r²SCAN predicts that indium monoarsenide (No. 216) (relaxed (111)[11-2] shear, constant hydrostatic P = 4 GPa, stress and strain measured from the pressurized state) has an In-As bond length (most elongated bond of this type) under a shear strain of 0% of 2.593 Å, an In-As bond length (most elongated bond of this type) under a shear strain of 1.4% of 2.595 Å, an In-As bond length (most elongated bond of this type) under a shear strain of 3.5% of 2.597 Å, an In-As bond length (most elongated bond of this type) under a shear strain of 7% of 2.601 Å, an In-As bond length (most elongated bond of this type) under a shear strain of 10.5% of 2.605 Å and an In-As bond length (most elongated bond of this type) under a shear strain of 14% of 2.609 Å.